Within r2SCAN, BiO6RhTi in P312, no. 149 is found to have a real part ε1 of the complex permittivity for 633 nm light of 4.4 and an imaginary part of the dielectric constant at a wavelength of 633 nm of 1.4.
In in Cmce, no. 64 was studied in r2SCAN, where its real part ε1 of the complex permittivity for 633 nm light equals -10 and its imaginary part of the dielectric constant at a wavelength of 633 nm equals 55.
Within r2SCAN, BaLaAg2 in P21/m is found to have a real part ε1 of the complex permittivity for 633 nm light of -4.8 and an imaginary part of the dielectric constant at a wavelength of 633 nm of 11.
AsSn4Te7 in P-3m1, no. 164 was studied in r2SCAN+rVV10, where its real part ε1 of the complex permittivity for 633 nm light equals 3.8 and its imaginary part of the dielectric constant at a wavelength of 633 nm equals 35.
Cu4Ga3La2Zn in P-4m2, no. 115 was studied in r2SCAN, where its real part ε1 of the complex permittivity for 633 nm light equals -6.3 and its imaginary part of the dielectric constant at a wavelength of 633 nm equals 12.
Within r2SCAN, Ni10GaB3 in Fm-3m is found to have a real part ε1 of the complex permittivity for 633 nm light of -3.9 and an imaginary part of the dielectric constant at a wavelength of 633 nm of 21.
Within r2SCAN, AgAl3Sc4 in Pmmm, no. 47 is found to have a real part ε1 of the complex permittivity for 633 nm light of -1.9 and an imaginary part of the dielectric constant at a wavelength of 633 nm of 22.
PSi2Te3Th6 in C2/m, no. 12 was studied in r2SCAN+rVV10, where its real part ε1 of the complex permittivity for 633 nm light equals 3.3 and its imaginary part of the dielectric constant at a wavelength of 633 nm equals 6.0.